Formula, Symmetry, Theory, Lowest optical phonon at the zone centre (negative if imaginary) [cm⁻¹]
In2AuCoSb2, R-3m, DFT-PBEsol, 59.89